First-principles data

r2SCAN predicts that Hf4FeRu3 (space group Pmmm) has a states at Fermi level with spin-orbit coupling of 0.21 per eV per atom and a cohesive energy with spin-orbit coupling of 6.56 eV/atom.
r2SCAN gives the Ca-Ag-Sn compound Ca2AgSn (space group P4/mmm) a states at Fermi level with spin-orbit coupling of 0.38 per eV per atom.
r2SCAN gives Y3TiPt12 (space group P4/mmm) a states at Fermi level with spin-orbit coupling of 0.61 per eV per atom and a cohesive energy with spin-orbit coupling of 5.90 eV/atom.
r2SCAN predicts that W2MoCr (space group P4/mmm) has a states at Fermi level with spin-orbit coupling of 0.47 per eV per atom.